IrPt2Be2Zn (P4/mmm) / HSE06, intrinsic part, bands filled at 300 K / spin Hall conductivity σSH from the HSE06 hybrid functional: 332 ħ/e S/cm / SHC for spin along the spin-current direction (HSE06): 80 ħ/e S/cm
SrAuSb (P63/mmc) / HSE06, intrinsic part, bands filled at 300 K / spin Hall conductivity σSH from the HSE06 hybrid functional: 116 ħ/e S/cm / SHC for spin along the spin-current direction (HSE06): 158 ħ/e S/cm